DFT results

We ran LDA against the same mixture relaxed again on In32P31N in P-43m, No. 215 (compare: mixture) and found that its E(compound) − E(competing-phase mixture) in DFT-LDA is 22 meV/atom. When cubic CaAuBi (compare: mixture) is calculated with LDA against the same mixture relaxed again, the E(compound) − E(competing-phase mixture) in DFT-LDA is -103 meV/atom. When Pd5Sn2 in Ibam, No. 72 (compare: mixture) is calculated with LDA against the same mixture relaxed again, the E(compound) − E(competing-phase mixture) in DFT-LDA is 31 meV/atom.